First-principles data

Calculations on Fe5Zn [Cmmm] with r2SCAN yield a net magnetic moment μ of 2.18 μB/atom.
Calculations on Br12 Mg1 Mn5 [C2/m, monoclinic] with r²SCAN+U+rVV10 yield a net magnetic moment μ of 0.28 μB/atom.
Calculations on Bi1 C1 La4 Sn1 [Cmcm, orthorhombic] with r2SCAN yield a net magnetic moment μ of 0.07 μB/atom.
Calculations on Bi1 Gd1 O8 V2 [I-4m2, tetragonal] with r2SCAN yield a net magnetic moment μ of 0.58 μB/atom.